* pristine tungsten (110) substrate, surface W atom (bonded to 10 W, and to O of the adsorbate; 0.1 Å above the adsorbate-free surface's top heavy atom) beside intact adsorbed H2O, surface coverage 0.88 nm⁻²: r²SCAN on r²SCAN+rVV10 geometries Bader charge of W (ground state) 0.21 e, Bader charge of W (with the core hole, counting its charge) -0.37 e